First-principles data

According to DFT (PBEsol), YGa5Al2O12 in R3, No. 146 has a harmonic average of the effective mass of holes over crystal directions of 3.106 m0.
At the PBE+D3(BJ) level, HfZrI8 in P2 shows a harmonic average of the effective mass of holes over crystal directions of 0.637 m0.